Computed values

With HSE03, we obtain for CrTa$_{5}$ (space group P$\bar{3}$m1) a single-crystal elastic constant C33 of 253.9 GPa, a single-crystal elastic constant C44 of 80.46 GPa, a Poisson's ratio ν$_{H}$ in the Hill approximation of 0.379, a polycrystalline longitudinal sound velocity of 4.184 km s⁻¹, a transverse elastic wave velocity in the polycrystal of 1.847 km s⁻¹ and a Debye temperature from elastic constants of 241.1 K. With r2SCAN, we obtain for LiSnP (space group P63mc) a mass density of 4.176 g/cm³, a nearest-neighbor distance averaged over all atoms of 2.743 Å, a unit-cell parameter a of 4.827 Å, a c of 6.172 Å and a mean distance d$_{avg}$ of the 10 nearest atoms from the Sn site of 3.024 Å. Calculations on ordered Hg$_{0.2}$Zn$_{0.8}$Te (space group I$\bar{4}$m2) (at 6 GPa) with r2SCAN yield a calculated minimum direct band gap of 1.557 eV. Calculations on Al$_{2}$SSe$_{2}$ (space group Cc) (on the lattice of Ga2SSe2) with HSE06 yield a calculated band-gap energy of 3.67 eV. Calculations on CuGe$_{4}$SSe$_{4}$ (space group R3m) with PBEsol yield a lowest Γ-point phonon frequency excluding acoustic modes (imaginary reported as negative) of 26.99 cm⁻¹. Calculations on Cu$_{2}$HfSc (space group I4/mmm) with PET-OMat-S (machine-learned potential) (remark: without LO-TO splitting) yield a highest Γ-point phonon frequency of 219 cm⁻¹. Calculations on Sr4SnS5 (space group R-3m) with PBEsol yield a volume of 26.2 Å³/atom. With LDA, we obtain for ordered GaP$_{0.75}$Sb$_{0.25}$ (space group Amm2) a volume of 21.6 Å³/atom.